Simulation summary

With r2SCAN + one-dimensional multiphonon theory with HSE06 coupling, we obtain for a vacancy on the Hf sublattice (VHf) in Hf1 O2 (space group #29) (total magnetization (μB): 1 for q = -1, 0 for q = -2) (remark: from an extrapolated curve; near or past the s-wave limit, so it only shows fast capture; such values missed their lab check badly, and real capture can be far faster) a direct multiphonon hole capture cross-section at 300 K, charge state -2 of 4.8e-13 cm².